DFT results

AlN₄Y₃(11-20) [R-3m, #166], 5.0 Å film by HSEsol -> ionization potential 3.38 eV
ordered Mg₀.₅Zn₀.₅O(010) [C2/m, #12], 7.6 Å film by DFT-LDA -> ionization potential 5.11 eV
Mo₃RbTe₃(0001) [P6₃/m, #176], 9.1 Å film by DFT (PBEsol) -> ionization potential 4.31 eV
O₄ScTa(100) [I-4m2, #119], 5.9 Å film by DFT (PBE) -> ionization potential 6.33 eV
AlGaO₃(11-20) [R3c, #161], 9.8 Å film by HSE06@PBE -> ionization potential 8.40 eV
GaN₃Sc₂(001) [I4/mmm, #139], 19.7 Å film by BLYP -> ionization potential 3.25 eV
Ta2O5 [Cmmm], (010) surface, 19.7 Å film by DFT (PBE) -> ionization potential 5.61 eV
ordered InP₀.₅Sb₀.₅(11-20) [R3m, #160], 8.8 Å film by r2SCAN meta-GGA -> ionization potential 5.06 eV
pyrite-type P₂Pt(001), 5.7 Å film by DFT (PBEsol) -> ionization potential 5.43 eV
GaTe₂Tl(100) [I4/mcm, #140], 4.2 Å film by DFT-LDA -> ionization potential 5.35 eV
ordered GaTe₀.₅Se₀.₅ [R3m, #160], freestanding sheet, 4 layers by PBEsol+D3 (remark: doubtful) -> ionization potential 4.22 eV
AlAs₃In₂(11-20) [P3m1, #156], 6.4 Å film by DFT (PBE) -> ionization potential 5.09 eV
F₂Mg(001) [Pa-3, #205], 5.0 Å film by DFT (PBE) -> ionization potential 8.29 eV
SnSSe [C2/m], sheet, 2 layers by r²SCAN+rVV10 -> ionization potential 6.41 eV
BiS₂Sb₃Te₄(010) [Cm, #8], 8.3 Å film by DFT-LDA -> ionization potential 5.12 eV
BN [P-6m2], sheet, 1 layer by DFT-LDA -> ionization potential 6.09 eV
GaSb, (10-10)-cut slab, about 11 Å thick by HSE06@PBE -> ionization potential 4.71 eV
PtSnTe₄(110) [Imma, #74], 5.7 Å film by DFT (PBEsol) -> ionization potential 4.89 eV
AlO₃Sc(11-20) [R-3, #148], 7.6 Å film by DFT (PBE) -> ionization potential 6.33 eV
C₂SiTi(10-10) [P6₃mc, #186], 8.4 Å film by DFT-LDA -> ionization potential 5.16 eV
YAlO3, (11-20) film, about 11 Å thick (on the ordered crystal's own axes) by HSE06@PBE -> ionization potential 7.74 eV
S₃SeTeZn₅(010) [Imm2, #44], 5.9 Å film by r2SCAN meta-GGA -> ionization potential 5.32 eV
Ga3P3H2 [R3m], sheet, 2 layers by HSE06 hybrid DFT (remark: doubtful) -> ionization potential 3.16 eV
S₄Se₄Sn₂TiZr, freestanding sheet by HSE06 hybrid DFT (remark: doubtful) -> ionization potential 6.27 eV
AlN(110) [F-43m, #216], 14.0 Å film by r²SCAN+D3(BJ) -> ionization potential 5.85 eV [observed: AlN (P63mc): ionisation energy 9.5 eV (air-exposed epitaxial film, unchanged after sputter and anneal, synchrotron ARUPS)]
ordered Ge₀.₇₅Si₀.₂₅(11-20) [P3m1, #156], 5.9 Å film, hydrogen-capped by DFT-LDA -> ionization potential 4.77 eV
CdCl₂ [R-3m, #166], freestanding sheet, 3 layers by HSE06@PBE -> ionization potential 8.94 eV
AlAsIn₂Sb₂(11-20) [P3m1, #156], 4.4 Å film by DFT (PBEsol) -> ionization potential 5.05 eV
AuBr₃Cs perovskite(100) [I4/mmm, #139], 15.9 Å film by revTPSS -> ionization potential 6.26 eV
ordered InTe₀.₅S₀.₅, freestanding sheet by HSE06 hybrid DFT (remark: doubtful) -> ionization potential 5.48 eV
ordered GaAs₀.₈Sb₀.₂(100) [Imm2, #44], 8.2 Å film by DFT (PBE) -> ionization potential 4.71 eV
Sb2Cl3I3 [P31m], sheet, 1 layer by revPBE+D3(BJ) (remark: doubtful) -> ionization potential 6.59 eV